We ran r²SCAN+rVV10 on potassium neptunium selenide (K2NpSe3) [C2/m, no. 12] and found that its magnitude of the spin contribution to the neptunium magnetic moment in the presence of SOC is 2.90 Bohr magnetons.
We ran r²SCAN+U+rVV10 on sodium copper mercury chloride (NaCu2HgCl6) [C2/c, no. 15] and found that its magnitude of the spin contribution to the copper magnetic moment in the presence of SOC is 0.32 Bohr magnetons and its total ms (with SOC) is 0.99 μB per formula unit.
When K2TlNi3F12 [R-3m] is calculated with r²SCAN+U, the magnitude of the spin contribution to the nickel magnetic moment in the presence of SOC is 1.53 Bohr magnetons and the total ms (with SOC) is 5.00 μB per formula unit.
When K2PuI4Cl2 [C2/m, no. 12] is calculated with r²SCAN+rVV10, the magnitude of the spin contribution to the plutonium magnetic moment in the presence of SOC is 3.82 Bohr magnetons.